Calculated properties

A substitutional N impurity at the O site in rhombohedral KDyO2 (R-3m) was studied in the study of a defect (r²SCAN, against HSE06's band edges), where its E_f(defect) at EF = (EV + EC)/2 for the most favorable chemical potentials equals 1.72 eV.
Within r²SCAN, Reuss's bound at 300 K, LiMg7B16 (P6/mmm) is found to have a r2SCAN Reuss-averaged bulk modulus at room temperature of 135.3 GPa.
Within the study of a defect (r²SCAN, against HSE06's band edges), interstitial Na in Be2GaSi2N5 (C2221) is found to have an E_f(defect) at EF = (EV + EC)/2 for the most favorable chemical potentials of 4.53 eV and an E_f(Na_i) at EF = E_VBM + Eg/2 with μ_Na at its elemental value of 4.39 eV.
Within DFT-r2SCAN, the (11-20) surface of NiAs-type PtBi (P63/mmc) (remark: on (11−20), with the saddle 0.03 eV below the gas) is found to have an energy barrier for dissociating gaseous H2S on the surface (r²SCAN) of 0.00 eV.
Within DFT-r2SCAN, monoclinic Ni2IrPt2 (P2/m) is found to have a bulk modulus B of 250 GPa.
Within DFT-r2SCAN, orthorhombic Mg2OSe (Pmmn) is found to have a mass per unit volume of 3.95 g cm⁻³, a formation energy with respect to competing phases of 71 meV per atom and an E_coh per atom of 4.35 eV per atom.
Within r²SCAN+rVV10, orthorhombic indium titanate (Cmcm) is found to have a bulk modulus B of 174 GPa.
cubic KBaBiSnO6 (F-43m) was studied in DFT-r2SCAN, where its mean atomic volume equals 14.3 Å³ per atom.
Sc3NbCN3 (I-43m) was studied in DFT-r2SCAN, where its mean atomic volume equals 11.3 Å³ per atom.
Within RPBE, a (10-1)-oriented surface of tau1-Fe3Al3Si2 is found to have a nitrogen adsorption energy calculated with the RPBE functional of -0.45 eV.
Within DFT-r2SCAN, cubic tungsten dinitride (Pa-3) is found to have a net magnetic moment μ of 0.00 μB per atom.
orthorhombic Ti2TaO2N3 (Cmcm) was studied in DFT-r2SCAN, where its ε∞ (r2SCAN) equals 8.65.
rhombohedral ordered Ga0.5Al0.5CrO3 (R3) was studied in DFT-HSE06, where its mean atomic volume equals 9.4 Å³ per atom.
Within DFT-r2SCAN, CsW2O6 (R3m) is found to have a mean atomic volume of 15.3 Å³ per atom.
Within DFT-r2SCAN, monoclinic Li3Ag2AuGa6O12 (C2/m) is found to have a shear modulus of 62 GPa and a Young's modulus of 163 GPa.
MnFe3Co4 (R-3m) was studied in the RPA on formation and cohesion (on r²SCAN's orbitals), where its cohesive energy E_coh from ACFDT-RPA equals 4.10 eV per atom.
A (010)-oriented surface of monoclinic CaNd3Ru4O12 (Pm) was studied in DFT-r2SCAN, where its E_surf equals 1.54 J/m2.
Within DFT-r2SCAN, HfTiRh2 (I4/mmm) is found to have a net magnetic moment μ of 0.00 μB per atom.
Within DFT-r2SCAN, rhombohedral ordered Ti13Ta1.5Nb1.5N16 (R3m) is found to have a shear modulus of 192 GPa and a Young's modulus of 475 GPa.
In the lab, SiSeS (phase not stated) shows a density of 2.63 g/cm³ (orthorhombic, shock-synthesised). Within optB86b-vdW, monoclinic SiSeS (P21/c) is found to have a mass per unit volume of 3.09 g cm⁻³ and a formation energy with respect to competing phases of 7 meV per atom.
hexagonal Ti13Nb2Al3Sb9 (P63/mcm) was studied in DFT-r2SCAN, where its mean atomic volume equals 18.0 Å³ per atom.
orthorhombic Y6Ge5Te (Cmcm) was studied in DFT-r2SCAN, where its shear modulus equals 48 GPa and its Young's modulus equals 119 GPa.
Within DFT-HSE06, InAlS2 (C2/c) is found to have a calculated smallest direct gap of 2.21 eV.
Within r²SCANh, triclinic PdCd7P16 (P1) is found to have a net magnetic moment μ of 0.00 μB per atom.
Within DFT-r2SCAN, orthorhombic MnNi8Zn3N3 (Pmmm) (remark: the magnetic order is undecided) is found to have a net magnetic moment μ of 0.08 μB per atom.
YSiO (R-3m) was studied in DFT-PBEsol, where its net magnetic moment μ equals 0.00 μB per atom.
Cu2Se (P4212) was studied in DFT-r2SCAN, where its shear modulus equals 19 GPa and its Young's modulus equals 46 GPa.
monoclinic Sr8GaV3O16 (C2/m) was studied in r²SCAN+U (remark: the magnetic order is undecided), where its net magnetic moment μ equals 0.07 μB per atom.
cubic Nb24O25 (Pm-3m) was studied in DFT-r2SCAN, where its bulk modulus B equals 255 GPa.
monoclinic ditellurium pentoxide (P21) was studied in DFT-r2SCAN, where its bulk modulus B equals 52 GPa.
orthorhombic TlGaSiSe4 (I222) was studied in r²SCAN+rVV10, where its surface energy weighted by Wulff facet area fractions equals 0.29 J/m2, its percentage of total facet area from the dominant form in the equilibrium morphology equals 24 %, its flatness of the Wulff construction equals 1.05, its elongation of the equilibrium crystal shape equals 2.98, its equilibrium crystal shape (ECS) sphericity Ψ equals 0.81 and its E_form (5 nm NP) equals -0.542 eV per atom.
A (111)-oriented surface of monoclinic barium iridate (C2/c) was studied in DFT-r2SCAN, where its E_surf equals 0.89 J/m2.